Computed values

crystal  symmetry  case  functional  remark  result
O at an interstitial site in amorphous In-Ga-Zn oxide (In:Ga:Zn = 2:1:3 at. ratio)  -  mean over sites  DD-PBE0  a learned potential made the glass; not checked against measurements; it may sooner change its charge at some sites; a lower hop is often missed; the sites that gave a value needn't be typical  lowest single-hop barrier (charge -2, the spare oxide ion moves on) 0.99 eV
zinc oxide (ZnO)  -  Ag_Zn-S_O pair, charge 0, spin 1/2, about C3v symmetry, nucleus: O with 4 Zn at 2.01 to 2.02 Å, 2.67 Å from the atom with the most spin  PBEsol on HSE06 geometries  -  isotropic ¹⁷O hyperfine coupling a -25.8 MHz; axial ¹⁷O hyperfine coupling b (A∥ = a + 2b) -4.50 MHz; quadrupole coupling eQVzz/h of ¹⁷O -0.63 MHz; net spin on the atom (in its Voronoi cell) 0.033 electrons
ZnInGaO4  R3m  As on In's site, ordered model, neutral, 1e20 defects/cm³  PBEsol (partly with r2SCAN force constants) + T-matrix and Boltzmann transport  the same calculation in r2SCAN missed its lab check; the real, disordered material conducts heat much less well  mean phonon-defect scattering rate (0.5 THz) 0.015 ns⁻¹; mean phonon-defect scattering rate (1.5 THz) 9.5 ns⁻¹; mean phonon-defect scattering rate (2 THz) 36 ns⁻¹
gas-phase dissociative ionization e⁻ + ScCl2(NEt2) → ScCl2⁺ + NEt2 + 2 e⁻  -  -  PBE0-D3(BJ)//ωB97X-D3(BJ)  not checked against measurements  thermochemical threshold energy at 0 K 10.89 eV
Ge  -  As_Ge-v_Ge pair, in its lowest form at each charge  DD-r2SCAN  -  lowest principal value of the elastic dipole (positive if it expands the crystal) (charge 0) -16.9 eV; middle principal value of the elastic dipole (positive if it expands the crystal) (charge 0) -6.4 eV; highest principal value of the elastic dipole (positive if it expands the crystal) (charge 0) 1.5 eV
charge-compensated La/Sc co-doped polar orthorhombic ZrO2 (Pca2_1) with La on 6.25% and Sc on 6.25% of cation sites and vacancies on 3.12% of O sites  -  stress-free, one quasi-random Zr28La2Sc2O62 cell, uniform polarization reversal with the polar and spacer layers swapping roles  DFT (LDA)  not checked against measurements; a more distorted form of the stress-free polar phase is lower; includes an atom's hop to another site  switching barrier 10.0 meV per formula unit; energy of the reversed state relative to the start, with the dopants left in place -2.9 meV per formula unit; spontaneous polarization (half the charge switched along c) 44.1 μC/cm²
pristine (111) facet of Pt  -  ordered monolayer of the phosphonic acid C2H7O3P (R-PO(OH)2 → RPO3H* + ½ H2, R = ethyl), 5 molecules per nm², 1 per cell  BEEF-vdW on rev-vdW-DF2 geometries  not checked against measurements  work function of the uncoated surface 5.92 eV
amorphous 3:1:2 indium-gallium-zinc oxide  -  O atom (of those within 4 Å) whose 1s level changes most at an O vacancy (charge 0)  HSE06 on r2SCAN geometries  such values missed their lab check; a learned potential made the glass; some sites may ionize in a larger cell; some sites include a lasting rearrangement of the glass  size of the quadrupole coupling C_Q of ¹⁷O (mean over 24 sites) 3.31 MHz; size of the quadrupole coupling C_Q of ¹⁷O (lowest of 24 sites) 0.41 MHz; size of the quadrupole coupling C_Q of ¹⁷O (highest of 24 sites) 6.25 MHz; scatter (1σ) of the size of the quadrupole coupling C_Q of ¹⁷O (over 24 sites) 1.31 MHz; size of the quadrupole coupling C_Q of ¹⁷O (mean over the 5 sites where it's bonded to 3 In and 1 Zn) 2.03 MHz; size of the quadrupole coupling C_Q of ¹⁷O (mean over the 5 sites where it's bonded to 1 In, 1 Ga and 2 Zn) 3.45 MHz
Al3O3N with an amorphous structure  -  one Kr atom, at one cell's lowest site, centred 2.11 Å from the nearest atom of the undisturbed glass, closest contact Kr to O 2.55 Å, at rest  r2SCAN+rVV10  a learned potential made the glass  Bader charge of Kr -0.05 e; largest displacement of an atom of the glass 0.61 Å; strain energy of the glass 0.97 eV
aminated monoclinic HfO2(001), with 3.8 bridging NH2 and 3.8 bridging OH per nm²  -  reaction N-H* + AlMe3 → N-AlMe2* + CH4 (first ligand exchange), 1.06 nm² cell  r2SCAN+rVV10  -  length of the new Al-N bond in the product 1.90 Å
clean rhodium (111) surface  -  reaction WCl4* → WCl3* + Cl* (further dissociation; following WCl5 → WCl4* + Cl*; the grafted W is bonded to four Rh of the surface), 0.99 nm² cell  rev-vdW-DF2//r2SCAN+rVV10  not checked against measurements; its electronic state is in doubt; r2SCAN+rVV10's magnetism here may be an artefact  reaction energy (to the product, at the best site found) -0.19 eV
amorphous gallium zinc oxide with an atomic Ga:Zn ratio of 1:1  -  O atom (bonded to 1 Ga and 3 Zn; 3.17 Å from the defect) at an O vacancy (charge 0; the missing O was bonded to 1 Ga and 2 Zn; nearest metals Ga at 1.4 Å, Zn at 1.5 Å, Zn at 1.8 Å, Ga at 3.3 Å and Ga at 3.4 Å)  DFT-r2SCAN  not checked against measurements; a learned potential made the glass; with the core hole its sign may differ  initial-state O 1s binding-energy shift (relative to its element's mean in the defect-free film) 0.44 eV; initial-state O 1s binding-energy shift (relative to the same atom without the defect) -0.04 eV
cubic Y2O3  Ia-3  Hf on Y's site, charge -1, on the Y site with 6 O at 2.25 to 2.33 Å, atom: Y with 6 O at 2.24 to 2.46 Å, 3.5 Å from the defect  DFT-r2SCAN  -  Bader charge of Y (ground state) 2.09 e; change in the Bader charge of Y (from the perfect crystal) -0.11 e
elementary step I2* → 2 I* on the Ni/Si-terminated (111) surface of NiSi bearing 13.0 preadsorbed O per nm²  -  1.16 nm² cell  optB88-vdW//rev-vdW-DF2  the same calculation in rev-vdW-DF2 missed its lab check on clean surfaces' barriers; the layer has a lower arrangement that the search missed; the surface itself rearranges; counts from the reactant's rearranged layer; the top may be too high, as its layer is in a higher form than the reactant's; may include a further rebuilding of the surface; any barrier to entering the layer is left out; only an estimate, as no saddle converged  energy of the transition state relative to the gas-phase reactant -0.46 eV
rutile TiO2  P42/mnm  point defect Tc_Ti, charge +2, spin 1/2, about C2 symmetry, nucleus: Ti with 6 O at 1.87 to 2.04 Å, 3.04 Å from the atom with the most spin, mean of 2 alike  DD-PBE0 on HSE06 geometries  not checked against measurements  quadrupole coupling eQVzz/h of ⁴⁷Ti -16.1 MHz
amorphous 3:1:1 indium-gallium-zinc oxide  -  O atom (neighbours In at 2.04 Å (which has 4 O), In at 2.05 Å (6 O), In at 2.10 Å (5 O)), defect-free, quenched sample 6  LAK ΔSCF on r2SCAN geometries  not checked against measurements; a learned potential made the glass  core-level O 1s binding-energy shift (relative to its element's mean in the defect-free film) 0.26 eV
polar orthorhombic (Pca21) Hf0.5Zr0.5O2 with Si on 3.12% of the cation sites and Ce on 3.12% of the cation sites  -  stress-free, one quasi-random Hf15Zr15SiCeO64 cell  DFT (LDA)  not checked against measurements  computed band gap (counting any defect levels) 2.11 eV
initially clean α-Al2O3(1-102) after 1:2 replacement of oxygen by bromine (4.1 O nm⁻² replaced)  -  1.22 nm² cell  r2SCAN+rVV10  a rebuilt layer, which a real surface needn't reach  mean Bader charge before the modification (surface Al bonded to 1 Br of the added atoms) 2.58 e; mean Bader charge after the modification (surface Al bonded to 1 Br of the added atoms) 2.56 e; mean length of the intact back bonds to O before the modification (surface Al bonded to 1 Br of the added atoms) 1.896 Å; mean length of the intact back bonds to O after the modification (surface Al bonded to 1 Br of the added atoms) 1.878 Å
gaseous IrCp(vtms)  -  name: (cyclopentadienyl)(vinyltrimethylsilane)iridium  G0W0@ωB97X-D3(BJ)//ωB97X-D3(BJ)  not checked against measurements  binding energy of occupied level 7 (counted from the highest, with levels of like energy grouped) 10.3 eV; binding energy of occupied level 8 (counted from the highest, with levels of like energy grouped) 10.6 eV; binding energy of occupied level 9 (counted from the highest, with levels of like energy grouped) 10.9 eV; binding energy of occupied level 10 (counted from the highest, with levels of like energy grouped) 11.4 eV; binding energy of occupied level 11 (counted from the highest, with levels of like energy grouped) 13.1 eV; binding energy of occupied level 12 (counted from the highest, with levels of like energy grouped) 13.3 eV
a bilayer of HfSSe (S-Hf-Se from the bottom) on GaSe in AbbA CbA stacking  -  sites lettered from the bottom, anions in capitals, strained to a common lattice  r2SCAN+rVV10  not checked against measurements  valence band maximum relative to the vacuum above (at 0.17 of the way from Γ to K) -6.067 eV; share of the valence band maximum on layer 1 from the bottom 87 %; share of the valence band maximum on layer 2 from the bottom 13 %; conduction band minimum relative to the vacuum above (at M) -5.014 eV; share of the conduction band minimum on layer 1 from the bottom 1 %; share of the conduction band minimum on layer 2 from the bottom 99 %
single F adatom on a free-standing 2H WSe2 monolayer with 2% in-plane biaxial compression  -  -  r2SCAN+rVV10  not checked against measurements  formation energy when neutral (from F2 gas) -0.66 eV
short-circuited VN(111)/Hf0.5Zr0.5O2(001)/VN(111) capacitor with a polar Pca2_1 film and N-terminated electrodes  -  8 cation planes thick, ordered alloy, rock-salt VN strained to fit the film, abrupt single-domain model, polarization counted from cubic fluorite  RPBE on r2SCAN+rVV10 geometries  the same calculation in HSE06 missed its lab check; an electrode reconstructed; sensitive to spin  electron barrier (interface that the polarization points toward) 3.03 eV; hole barrier (interface that the polarization points toward) 1.19 eV
indium phosphide (InP)  -  point defect Hf_In, in its lowest form at each charge  DD-r2SCAN  -  isotropic principal value of the elastic dipole (positive if it expands the crystal) (charge +1, Fermi level at the valence band top) 1.0 eV
amorphous GeS2  -  reaction S-S + H2O → S-OH + H-S of one molecule with one S-S bond, at one 2.06 Å bond picked as typical, with the attacked S bonded to 1 S and 1 Ge, and the leaving S to 1 S and 1 Ge at an angle of 102° to the bond, in the product  r2SCAN+rVV10  a learned potential made the glass  Bader charge of the attacked S 0.25 e; Bader charge of the leaving S -0.31 e; Bader charge of the molecule's O -1.17 e; Bader charge of the transferred H 0.00 e
sphalerite-structure GaN:(Zn,Sn) with 8.33 at.% Zn and 8.33 at.% Sn relative to all cations  -  stress-free, one quasi-random Ga40Zn4Sn4N48 cell  DFT-r2SCAN  not checked against measurements  lattice constant a 4.544 Å
monoclinic As2Se3  P21/c  Cr on As's site, on the 4e site with 3 Se neighbours at a mean 2.42 Å  DFT-HSE06  this method missed its lab check on levels  emission width at 300 K (hole capture at charge -1) 0.32 eV
α-Ga2O3  R-3c  interstitial F, charge -1, no free-carrier scattering, 1e20 defects/cm³, averaged over directions  HSE06 (partly with r2SCAN force constants) + T-matrix and Boltzmann transport  the same calculation in r2SCAN missed its lab check on dopants that give free carriers; the defect's scattering is probably a little low  lattice thermal conductivity at 300 K (free paths limited by boundaries to 20 nm) 5.32 W/(m K); lattice thermal conductivity at 300 K (free paths limited by boundaries to 100 nm) 8.00 W/(m K); lattice thermal conductivity at 300 K (free paths limited by boundaries to 1000 nm) 11.6 W/(m K)
Ti(cyclo[CCHCHCHCHCH]) adsorbed on Si/Ti-terminated C54-TiSi2(131) (axes a < b < c)  -  -  rev-vdW-DF2  -  net Bader charge on the adsorbate -0.56 e; work function change on adsorption (one adsorbate per 1.11 nm²) -0.57 eV; highest harmonic wavenumber of the adsorbate 3114 cm-1
gaseous Mo(Me-amd)2  -  name: bis(N,N'-dimethylacetamidinato)molybdenum  binary-encounter-Bethe (BEB) theory on G0W0 levels//ωB97X-D3(BJ)  not checked against measurements  total electron-impact ionization cross section at 8 eV 0.996 Å²; total electron-impact ionization cross section at 10 eV 2.87 Å²; total electron-impact ionization cross section at 12 eV 5.22 Å²; total electron-impact ionization cross section at 15 eV 9.46 Å²; total electron-impact ionization cross section at 20 eV 18.1 Å²; total electron-impact ionization cross section at 30 eV 29.9 Å²
the reaction Co(acac)3* → Co(CH3C(O)CHC(CH2)O)(acac)2* + H* on Si-terminated CoSi2(111) precovered with 16.1 Si per nm²  -  1.49 nm² cell, acac: acetylacetonate  harmonic transition-state theory on rev-vdW-DF2  this method missed its lab check on clean surfaces' barriers; may be too fast, as any rise to the separated fragments isn't counted  log10 of the forward rate constant in s⁻¹ (200 °C) -6.7; log10 of the forward rate constant in s⁻¹ (300 °C) -3.2; log10 of the forward rate constant in s⁻¹ (400 °C) -0.7; log10 of the reaction probability per collision from the gas (300 °C) -10.7
O-vacancy–H complex near the interface of SiO2 on Si0.5Ge0.5(001) at its own relaxed lattice constant  -  0.0 Å into the amorphous SiO2 from interface 1  DFT-r2SCAN  one site in one model; one charge is only metastable; the same calculation in HSE06 missed its lab check  transition level above valence band of Si0.5Ge0.5 (0/-1) -0.06 eV
amorphous gallium zinc oxide with an atomic Ga:Zn ratio of 1:5  -  O vacancy with one H 2.4 Å away (charge 0; as H on metal; the missing O was bonded to 1 Ga and 3 Zn; the metals nearest to the vacant site are Ga at 1.7 Å, Zn at 2.1 Å, Zn at 2.1 Å, Zn at 2.5 Å and Ga at 3.2 Å)  LAK on r2SCAN geometries  not checked against measurements; a learned potential made the glass; this form is never the stable one in HSE06  standard deviation of the whole ESR pattern from In, Ga and H hyperfine splittings 90.0 mT; standard deviation of the whole ESR pattern from In, Ga and H hyperfine splittings (without the nucleus that adds most) 1.1 mT; participation ratio of the spin (as a share of a cell of about 150 atoms) 0.039